We ran HSE06 hybrid DFT on CsCu2NbTe4 (Ama2) and found that its calculated energy band gap is 1.66 eV.

When CsCu5Se3 (Pmma) is calculated with r2SCAN meta-GGA, the net spin moment is 0.00 Bohr magnetons per atom.

When 3R-Lu2CCl2 is calculated with optB86b-vdW, the formation energy from the elements is -1.72 eV atom⁻¹.

We ran r2SCAN meta-GGA on rhombohedral LiMg2TcH6 (R-3, No. 148) (NSP calculation) and found that its volume is 8.1 Å^3/atom.